Computed values

When NbV3Ni2 in Fmm2 (on the lattice of Ta3NbNi2) is calculated with DFT (PBEsol), the calculated VBM–CBM gap is 0.00 eV. Experimentally, unstrained Bi2Te2Se (R-3m) has a band gap of 0.3 eV. We ran HSE06+D3(BJ) on tetradymite-type Bi2Te2Se (+1.5% uniaxial strain along [1-100]) and found that its calculated VBM–CBM gap is 0.32 eV. We ran optB86b-vdW on Al4NAs3 in Amm2, no. 38 (+1% biaxial strain in the (001) plane) and found that its calculated VBM–CBM gap is 0.00 eV. We ran HSE12+SOC on Zn2Cd3Se2Te3 in Imm2, no. 44 (+2% biaxial strain in the (010) plane, other dimensions held) and found that its calculated VBM–CBM gap is 1.35 eV. We ran r2SCAN+D4 on Al2Cd3Se6 in R3, no. 146 and found that its calculated VBM–CBM gap is 1.98 eV. When Pb6SSeTe4 in P3m1, no. 156 is calculated with r2SCAN+rVV10, the calculated VBM–CBM gap is 0.81 eV. When ordered Li3As0.5P0.5 in P-6m2, no. 187 (1 + 1 superlattice) is calculated with HSE06 hybrid DFT, the calculated VBM–CBM gap is 1.18 eV. When In2HfY2 in Immm, no. 71 is calculated with LAK, the calculated VBM–CBM gap is 0.00 eV. When InO in I4/mmm, no. 139 (+2% biaxial strain in the (001) plane) is calculated with DFT (PBEsol), the calculated VBM–CBM gap is 0.23 eV. We ran HSE06 hybrid DFT on InPdTi4C2 in P-6m2, no. 187 (on the lattice of Ti4CuInC2) and found that its calculated VBM–CBM gap is 0.00 eV. When MgCu2SnS4 (I-42m) is measured, the band gap is 1.6 eV. When MgCu2SnS4 in P-42m is calculated with HSE06 hybrid DFT, the calculated VBM–CBM gap is 1.20 eV. When AlRu3Ti2 in P4/mmm, no. 123 is calculated with HISS, the calculated VBM–CBM gap is 0.00 eV. We ran PBEsol+SOC on SnCo2MnSc2 in P-3m1, no. 164 and found that its calculated VBM–CBM gap is 0.00 eV. We ran DFT (PBEsol) on Mo3V4Ti in P4/mmm, no. 123 and found that its calculated VBM–CBM gap is 0.00 eV. When Be4Te3Se in Amm2 (+2% biaxial strain in the (010) plane) is calculated with HISS, the calculated VBM–CBM gap is 2.71 eV. As measured, SnPt (B8_1, P63/mmc) has a band gap of 0 eV (a metal, no gap). When SnPt in P213, no. 198 is calculated with HSE06 hybrid DFT, the calculated VBM–CBM gap is 0.00 eV. We ran DFT (PBEsol) on Ni2AuTa in I4/mmm, no. 139 (on the lattice of TaRhNi2) and found that its calculated VBM–CBM gap is 0.00 eV. When TaHf3Se6Te2 in P2/m, no. 10 is calculated with rVV10, the calculated VBM–CBM gap is 0.00 eV. We ran r2SCAN+rVV10+SOC on CuAgBa2 in R3m, no. 160 (-3% biaxial strain in the (11-20) plane, other dimensions held) and found that its calculated VBM–CBM gap is 0.00 eV. When Sn4Ni2Pd in R-3m, no. 166 (at 16 GPa) is calculated with DFT (PBEsol), the calculated VBM–CBM gap is 0.00 eV. We ran SCAN0 on Zn4CdS2Te3 in R3m, no. 160 (+1.6% biaxial strain in the (10-10) plane) and found that its calculated VBM–CBM gap is 2.01 eV. Experimentally, ZnGeN2 (Pna21) has a band gap of 3.4 eV (photoluminescence). We ran DD-RSH-CAM on ZnGeN2 in R-3m, no. 166 and found that its calculated VBM–CBM gap is 2.52 eV. When InWTi2 in P4/mmm, no. 123 (+3% uniaxial strain along [110]) is calculated with HSE03+SOC, the calculated VBM–CBM gap is 0.00 eV. We ran DFT (PBEsol) on Rh2Pd in I4/mmm, no. 139 and found that its calculated VBM–CBM gap is 0.00 eV.